DFT results

With r2SCAN on r2SCAN+rVV10 geometries, we obtain for a surface Mo atom (bonded to H, O and 10 Mo; 1.2 Å below the adsorbate-free surface's top heavy atom) beside reacted MeSH (split into CH3S (on Mo) and H (on Mo)) on Mo(110)-(2×1)-O (θ = 1/2, 3-fold hollow sites) (θ = 0.89 nm⁻²) (remark: other products may be lower) a net Bader charge of the molybdenum atom in the ground state of 0.47 e and a net Bader charge of the core-ionized molybdenum atom, core-hole charge included of 0.02 e.